First-principles data

compound, system, method, remark, "lowest segregation energy, referenced to a substitutional site in bulk WSi2 (negative values favour segregation) [eV]"
Ru on the W site at the (112)[1-10] symmetric tilt grain boundary in C11b WSi2, one solute atom per 0.82 nm², RPBE, not checked against measurements, -0.39